Computed values

We ran LAK on a neutral vacancy on the Hf sublattice (site 1 of 3) in monoclinic ZrHf5C6 (space group C2/m, no. 12) (24-atom cell, from the pure elements) (remark: doubtful: it includes the strain energy of another functional's geometry) and found that its formation enthalpy is 9.8 eV.
We ran SevenNet-l3i5+D3(BJ) (machine-learned potential) on a neutral vacancy on the S sublattice (site 2 of 2) in 3R-MoS2 (space group R3m, no. 160) (under +1.5% of biaxial strain in the (0001) plane, 36-atom cell, Mo-rich) and found that its formation enthalpy is 1.6 eV.